crystal  space group  functional  volume [Å^3/atom]
AuScO2  R-3m  r²SCAN  14
GdTa3O9  P21/m  r²SCAN  13
Bi2HgZr4N3  P-3m1  r²SCAN  19
Ni5AlP  P4/mmm  r²SCAN  11
K15Ga7Al8O28(NH2)F3  P1  HSE06  15
K6Tl2TaNbO6F6  Amm2  r2SCAN+rVV10  17
CdIn2SnN4  I-4  r2SCAN+rVV10  15
YAsS  Cmce  r²SCAN  21